Calculated properties

r2SCAN meta-GGA gives V3Pd2Pt3 [Immm] an atomic volume of 14.6 Å^3/atom.